Computed values

Task: estimate the r2SCAN meta-GGA result for KRbLaSbSe4 [P2/m, no. 10].
Answer: avg. NN distance at the Sb site (6 neighbors) 2.947 Å

Q: What does r2SCAN meta-GGA give for ordered Ta0.75Nb0.25As0.25Sb0.75 [Cm, no. 8]?
A: The avg. NN distance at the Sb site (6 neighbors) is 2.800 Å.

Q: What does r2SCAN meta-GGA give for lanthanum orthoantimonate [C2/c, no. 15]?
A: The avg. NN distance at the Sb site (6 neighbors) is 2.025 Å.

Task: estimate the r2SCAN meta-GGA result for AgSbO3 [C2/m].
Answer: avg. NN distance at the Sb site (6 neighbors) 2.002 Å